Simulation summary

[HSEsol] Ti (P6/mmm), +0.75% uniaxial strain along [0001]: density of states within about 0.2 eV of the Fermi level = 0.467 states/eV per atom, mean Fermi velocity = 2.297 10⁵ m/s, energy relative to the unstrained cell = 1.053 meV/atom, uniaxial stress, positive in tension = 2.219 GPa